amorphous In-Ga oxide (In:Ga = 1:5), Ga atom (with a share of the trapped electrons; neighbours O at 1.92, 1.92 and 1.92 Å; H at 1.83 Å; nearest metal Ga at 2.45 Å; 1.28 Å from the defect) at an O vacancy holding one H (charge -1; as H on metal; the missing O was bonded to 1 In and 2 Ga; nearest metals Ga at 1.3 Å, Ga at 1.8 Å, In at 2.4 Å, Ga at 3.1 Å and Ga at 3.6 Å)
functional: LAK on r²SCAN geometries
remark: such values missed their lab check; a learned potential made the glass; the structure isn't a minimum in HSE06; it may ionize in a larger cell; metals trap two of the electrons, and in HSE06 such forms are almost never as stable as charge +1; the sign means little, as η is near 1
⁷¹Ga NMR quadrupolar coupling parameter C_Q: -14.7 MHz
ηQ: 0.92

amorphous In-Ga-Zn oxide (In:Ga:Zn = 1:4:1), Ga atom (bonded to 4 O; 3.54 Å from the defect) at an O vacancy holding one H (charge -1; as H on metal; the missing O was bonded to 3 Ga; nearest metals Ga at 1.7 Å, Ga at 1.7 Å, Ga at 1.7 Å, Ga at 3.5 Å and Ga at 3.7 Å)
functional: HSE06 on r²SCAN geometries
remark: such values missed their lab check; a learned potential made the glass; metals trap two of the electrons, and in HSE06 such forms are almost never as stable as charge +1
⁷¹Ga NMR quadrupolar coupling parameter C_Q: -21.9 MHz